{"formula": "single adsorbed Mo atom on Mo(110) surface-alloyed with Mg to 25% of the top layer", "xc": "r2SCAN+rVV10", "remark": "the added element's arrangement is assumed", "shortest distance to an Mo atom at the most stable adsorption site [Å]": 2.43, "height h at the preferred adsorption site, above the top atom of the clean surface [Å]": 1.16, "Bader charge at the lowest-energy site [e]": -0.41, "magnitude of the adatom's Hirshfeld magnetic moment (spin only) at the lowest-energy site [μB]": 0.00}
{"formula": "single Co adatom on one pseudomorphic layer of Mo grown on Ta(110)", "xc": "r2SCAN+rVV10", "remark": "the added element's arrangement is assumed", "shortest distance to an Mo atom at the transition state of the lowest-barrier hop [Å]": 2.36, "vertical distance above the clean surface's outermost atom at the saddle of the minimum-barrier hop [Å]": 1.75, "atoms-in-molecules (AIM) charge at the saddle point of the minimum-barrier hop [e]": -0.24, "Hirshfeld spin moment (absolute value) of the diffusing adatom at the top of the lowest hopping barrier [μB]": 1.96}